Computed values

Calculations on Ag2AlGaSe4 [I-4, no. 82] with PBE0@PBE yield a calculated band gap of 2.29 eV.